First-principles data

We ran r²SCAN with HSE06 band edges on an antimony dopant on a tin site in orthorhombic Sn3GeO8 [Immm] (2a (0, 0, 0), allowed μi giving the lowest defect ΔHf) (remark: further charges may be stable) and found that its formation energy with the Fermi level at midgap is -1.27 eV. When a rubidium interstitial in monoclinic Rb2Na3ReO6 [C2/m] (in the growth environment that most promotes this defect) is calculated with r²SCAN with HSE06 band edges (remark: further charges may be stable), the formation energy with the Fermi level at midgap is 0.05 eV. We ran r²SCAN with HSE06 band edges on interstitial Ti in TiGeO4 [Cmmm] (in the growth that favours it most) (remark: further charges may be stable) and found that its formation energy with the Fermi level at midgap is -1.67 eV. We ran r²SCAN with HSE06 band edges on a tantalum interstitial in M'-type YTaO4 (in the growth environment that most promotes this defect) and found that its formation energy with the Fermi level at midgap is 1.80 eV. We ran r²SCAN+rVV10 with HSE06 band edges on Pr on In's site in In2MoO4(TeO3)2 [P21/c] (site 4e at 0.03 0.21 0.19, in the growth that favours it most) and found that its formation energy with the Fermi level at midgap is 0.68 eV. When a cobalt dopant on a titanium site in rhombohedral SrTiO3 [R-3c] (in the growth environment that most promotes this defect) is calculated with r²SCAN with HSE06 band edges (remark: further charges may be stable; By its imaginary polar vibration the perfect crystal would distort at 0 K, and these numbers are for the undistorted form), the formation energy with the Fermi level at midgap is 0.20 eV. When Ba on Cs's site in CsNa8B21O36 [I-4] (in the growth that favours it most) is calculated with r²SCAN with HSE06 band edges, the formation energy with the Fermi level at midgap is 0.55 eV. We ran r²SCAN with HSE06 band edges on a hafnium dopant on a scandium site in cubic ScF3 (in the growth environment that most promotes this defect) (remark: further charges may be stable) and found that its formation energy with the Fermi level at midgap is -2.52 eV. When a niobium dopant on a titanium site in rhombohedral BaTiO3 [R3m] (in the growth environment that most promotes this defect) is calculated with r²SCAN with HSE06 band edges (remark: further charges may be stable), the formation energy with the Fermi level at midgap is -1.27 eV. When a rubidium interstitial in rhombohedral RbSmO2 [R-3m] (in the growth environment that most promotes this defect) is calculated with r²SCAN with HSE06 band edges (remark: further charges may be stable), the formation energy with the Fermi level at midgap is 2.73 eV. We ran r²SCAN with HSE06 band edges on Mo on Nb's site in BaNb2O6 [Pbam] (in the growth that favours it most) and found that its formation energy with the Fermi level at midgap is -0.34 eV. When a manganese dopant on a copper site in tetragonal CuHg2AlS4 [I-4] (in the growth environment that most promotes this defect) is calculated with r²SCAN with HSE06 band edges (remark: further charges may be stable), the formation energy with the Fermi level at midgap is -0.10 eV. We ran r²SCAN with HSE06 band edges on Fe on Al's site in Ca3Al2O6 [I4/mmm] (in the growth that favours it most) and found that its formation energy with the Fermi level at midgap is 0.17 eV. We ran r²SCAN+rVV10 with HSE06 band edges on interstitial Se in Sr4SeS3 [C2/m] (in the growth that favours it most) and found that its formation energy with the Fermi level at midgap is 1.61 eV. When Al on Sn's site in SnGeO4 [I41md] (in the growth that favours it most) is calculated with r²SCAN with HSE06 band edges (remark: further charges may be stable), the formation energy with the Fermi level at midgap is 1.09 eV. When a sulfur dopant on a nitrogen site in tetragonal Li8N2Te [I4_1md] (in the growth environment that most promotes this defect) is calculated with r²SCAN with HSE06 band edges (remark: further charges may be stable), the formation energy with the Fermi level at midgap is 0.62 eV. We ran r²SCAN with HSE06 band edges on a barium interstitial in orthorhombic BaTi2O5 [Pnma] (in the growth environment that most promotes this defect) (remark: further charges may be stable) and found that its formation energy with the Fermi level at midgap is 3.14 eV. When an aluminum dopant on a titanium site in triclinic Pb4Zr3TiO12 [P1] (in the growth environment that most promotes this defect) is calculated with r²SCAN with HSE06 band edges, the formation energy with the Fermi level at midgap is 0.08 eV. We ran r²SCAN with HSE06 band edges on an aluminum dopant on a titanium site in monoclinic PbTiO3 [C2/c] (4e site, x = 0, y = 0.43, z = 0.25, in the growth limit that most favours the defect) (remark: further charges may be stable) and found that its formation energy with the Fermi level at midgap is 0.22 eV. When a manganese dopant on a lithium site in beta-Li3TaO4 (at (0.18, 0.38, 0.36), Wyckoff 8f, defect E_form minimized over allowed chemical potentials) is calculated with r²SCAN with HSE06 band edges, the formation energy with the Fermi level at midgap is -0.34 eV. When Al on Ge's site in LiHo3Ge2O8F2 [C2/c] (in the growth that favours it most) is calculated with r²SCAN with HSE06 band edges, the formation energy with the Fermi level at midgap is 0.42 eV. We ran r²SCAN with HSE06 band edges on a barium interstitial in orthorhombic Ba3SrO4 [Cmmm] (in the growth environment that most promotes this defect) (remark: further charges may be stable) and found that its formation energy with the Fermi level at midgap is 0.74 eV. When a titanium dopant on a niobium site in triclinic KLi4NbO5 [P-1] (in the growth environment that most promotes this defect) is calculated with r²SCAN with HSE06 band edges, the formation energy with the Fermi level at midgap is 0.00 eV. We ran r²SCAN with HSE06 band edges on an oxygen interstitial in beta-BiNbO4 (in the growth environment that most promotes this defect) (remark: further charges may be stable) and found that its formation energy with the Fermi level at midgap is 1.04 eV. When Mn on Sn's site in BiSnSbO6 [P-31c] (in the growth that favours it most) is calculated with r²SCAN with HSE06 band edges (remark: further charges may be stable), the formation energy with the Fermi level at midgap is 0.04 eV. When an oxygen vacancy defect in monoclinic AgIn(SO4)2 [C2/m] (4i site at (0.27, 0, 0.11), under the growth conditions most favorable for the defect) is calculated with r²SCAN with HSE06 band edges (remark: further charges may be stable), the formation energy with the Fermi level at midgap is 1.03 eV. We ran r²SCAN with HSE06 band edges on Mg on Ga's site in La2GaN3 [C2/c] (in equilibrium with the phases into which the crystal would decompose) (remark: further charges may be stable) and found that its formation energy with the Fermi level at midgap is 0.63 eV. When Sb on Sn's site in Mg6SnO8 [Fm-3m] (in the growth that favours it most) is calculated with r²SCAN with HSE06 band edges (remark: further charges may be stable; The perfect crystal gains by a distortion that a defect or a carrier set off in another calculation, so it is probably unstable at 0 K, and these numbers are for the undistorted form), the formation energy with the Fermi level at midgap is -0.61 eV. We ran r²SCAN with HSE06 band edges on a molybdenum dopant on a vanadium site in zircon-type LaVO4 (in the growth environment that most promotes this defect) (remark: further charges may be stable) and found that its formation energy with the Fermi level at midgap is -1.18 eV. We ran r²SCAN with HSE06 band edges on Mo on As's site in As2O5 [P212121] (site 4a at 0.12 0.65 0.9, in equilibrium with the phases into which the crystal would decompose) and found that its formation energy with the Fermi level at midgap is 0.16 eV. We ran r²SCAN with HSE06 band edges on a vanadium dopant on a hafnium site in orthorhombic Ca2HfO4 [Pbam] (in the growth environment that most promotes this defect) and found that its formation energy with the Fermi level at midgap is 0.49 eV. When a germanium dopant on an arsenic site in monoclinic As2TeSe2 [C2/m] (4i site at (0.3, 0, 0.86), under the growth conditions most favorable for the defect) is calculated with r²SCAN+rVV10 with HSE06 band edges, the formation energy with the Fermi level at midgap is 0.43 eV.